Formula	Symmetry	System	Method	Result
GeSi5C2	Pmm2	+3.6% uniaxial strain along [100], other dimensions held	AM05	near-Fermi-level density of states (DOS, window half-width ≈ 0.2 eV) 0.106 states/eV per atom; strain energy per atom 8.322 meV atom⁻¹; stress along the uniaxial loading direction (positive for tension) 5.655 GPa
NiSn4	I4/mmm	+2.4% biaxial strain in the (001) plane, other dimensions held	optB88-vdW	near-Fermi-level density of states (DOS, window half-width ≈ 0.2 eV) 0.546 states/eV per atom; strain energy per atom 11.31 meV atom⁻¹; mean in-plane normal stress in the tension-positive convention 3.011 GPa
MgSn3S2Se2	R-3m	-	r²SCAN	near-Fermi-level density of states (DOS, window half-width ≈ 0.2 eV) 0.033 states/eV per atom
Hg1 Ni1 Si2 Y1	I$\bar{4}$m2, No. 119	-	SOGGA	near-Fermi-level density of states (DOS, window half-width ≈ 0.2 eV) 0.240 states/eV per atom